ordered ZnSn$_{0.75}$Ge$_{0.25}$N$_{2}$ (space group P1), at 15 GPa
functional: PET-OMat-S+D3(BJ) (machine-learned potential)
lowest optical phonon frequency at Γ (imaginary shown as negative): 89.61 cm⁻¹

MoPt2 (space group Immm), -3% uniaxial strain along [010], other dimensions held
functional: GGA-PBEsol
lowest optical phonon frequency at Γ (imaginary shown as negative): 123.1 cm⁻¹

ordered In$_{0.25}$Ga$_{0.25}$Al$_{0.5}$N (space group C2/m), at 8 GPa
functional: HSE
lowest optical phonon frequency at Γ (imaginary shown as negative): 160.4 cm⁻¹

beta-indium monoselenide, +0.5% [11$\bar{2}$0] uniaxial strain
functional: r2SCAN+D3(BJ)
lowest optical phonon frequency at Γ (imaginary shown as negative): 16.65 cm⁻¹

Nb$_{4}$SiCN$_{2}$ (space group Pmm2)
functional: GGA-PBEsol
lowest optical phonon frequency at Γ (imaginary shown as negative): 102.1 cm⁻¹

Mg3N2 (space group P63/mmc), -2.25% biaxial strain in the (0001) plane
functional: HSE12
lowest optical phonon frequency at Γ (imaginary shown as negative): 141.8 cm⁻¹

TiNbVBi (space group I4/mmm), (100) in-plane biaxial strain of +1%
functional: GGA-PBEsol
lowest optical phonon frequency at Γ (imaginary shown as negative): 71.88 cm⁻¹

Ag2InAlTe2Se2 (space group P1)
functional: r²SCAN
lowest optical phonon frequency at Γ (imaginary shown as negative): 28.55 cm⁻¹